Computed values

| crystal | symmetry | functional | p-type dopability limit above the valence band edge [eV] | n-type doping limit below the conduction band minimum [eV] | lesser of the p-type doping limit above EV and the n-type doping limit below EC [eV] |
|---|---|---|---|---|---|
| PtMg2O4 | No. 8 | the study of doping limits (r2SCAN, against HSE06's band edges) | 0.42 | 1.51 | 0.42 |